Simulation summary

## orthorhombic SrCaMg<sub>2</sub>Si<sub>2</sub> (Pmn2<sub>1</sub>, #31)
HSE06 results
calculated least direct gap: 0.33 eV